Ru(0001) clean surface, reaction Me* + H* → CH4 (ligand's removal by adsorbed hydrogen; following CH4 → Me* + H*), 1.01 nm² simulation cell; rev-vdW-DF2//r2SCAN+rVV10 (remark: not checked against measurements); reaction energy (to the separated products) 0.54 eV; reaction energy (to the adsorbed products, before desorption) 0.44 eV; desorption energy of the gaseous product 0.09 eV
amorphous InGaZnO4, O atom (neighbours Ga at 1.94 Å (which has 6 O), Ga at 1.96 Å (5 O), Ga at 1.97 Å (5 O), Zn at 2.25 Å (4 O); 3.95 Å from the defect) at interstitial H (charge -1; as H on metal; nearest metals Ga at 1.7 Å, Zn at 1.7 Å, Ga at 3.0 Å, In at 3.3 Å and Ga at 3.4 Å); r²SCAN (remark: not checked against measurements; a learned potential made the glass; the structure isn't a minimum in HSE06; usually not the lowest form at this charge; without the cell's charged background, about 0.2 eV higher per unit of positive charge; with the core hole its sign may differ); initial-state O 1s binding-energy shift (relative to its element's mean in the defect-free film) -0.17 eV; initial-state O 1s binding-energy shift (relative to the same atom without the defect) -0.67 eV
Si(100)-(2×1) slab fully F-capped at the dimers, one F per dimer atom, etch step (*Si)SiF3 + F(g) → *Si• + SiF4(g) (F• breaking the last Si-Si back bond; once the site has reacted with 2 F2), in-plane supercell area: 1.18 nm2; HSE06-D3(BJ)//r2SCAN+rVV10 with a CCSD(T) cluster correction (remark: this method missed its lab check on barriers; its electronic state is in doubt; no saddle was found; semilocal DFT tends to lower or remove radicals' barriers); overall barrier (largest rise from any state to a later one, desorption included) 0.37 eV
t-phase HfO2 (P42/nmc) doped with 3.12% Ta (cation-site basis) and 1.56% N (anion-site basis), cell and ions relaxed to zero stress, single Hf31TaO63N SQS cell; r2SCAN+rVV10 (remark: not checked against measurements; the tetragonal cell is distorted, and is tetragonal only on average; the cell is held, and may deform if free; the atoms moved further after the cell was relaxed, which leaves some stress); mean optical permittivity 4.79